DFT results

* PdTaGeSi (Pmn2₁): PET-MAD-S 1.6 (machine-learned potential) polycrystalline shear modulus in the Voigt-Reuss-Hill approximation 58.32 GPa, Hill-averaged Young's modulus 153.4 GPa, Poisson's ratio (Hill) 0.315, isotropic aggregate VP 4.656 km s⁻¹, shear sound speed (polycrystalline) 2.418 km s⁻¹, Debye temperature from elastic wave velocities 318.7 K